DFT results

HSE06 gives near-interface H interstitial in the o-Hf0.5Zr0.5O2(100)/a-SiO2 stack (2.7 Å deep in the amorphous SiO2 measured from interface #2, number of bonds: 1 to O for charge +1 e, 1 to Si and 1 to Zr for charge -1 e) (remark: one site in one model; one charge is only metastable; this method missed its lab check) a trap level E_t(+1/0) referenced to E_V of orthorhombic Hf0.5Zr0.5O2 of 6.54 eV, a transition level below conduction band of orthorhombic Hf0.5Zr0.5O2 (+1/0) of -0.97 eV, a thermodynamic charge-state transition energy (+1/0) measured from the valence band top of amorphous SiO2 of 7.06 eV and a (+1/0) charge transition level below the CBM of amorphous SiO2 of 0.42 eV.